Calculated properties

Within DFT (r2SCAN), an In atom (bonded to 6 O; to 5 O without the defect; 3.77 Å from the defect) at an O vacancy holding one H (charge -1; as H on metal; the missing O was bonded to 2 In, 1 Ga and 1 Zn; nearest metals In at 1.6 Å, In at 2.0 Å, Zn at 2.2 Å, Ga at 3.3 Å and Ga at 3.4 Å) in amorphous InGaZnO4 (remark: not checked against measurements; a learned potential made the glass; metals trap two of the electrons, and in HSE06 such forms are almost never as stable as charge +1; without the cell's charged background, about 0.2 eV higher per unit of positive charge; with the core hole its sign may differ) is found to have an initial-state In 1s binding-energy shift (relative to its element's mean in the defect-free film) of 0.05 eV and an initial-state In 1s binding-energy shift (relative to the same atom without the defect) of 0.09 eV.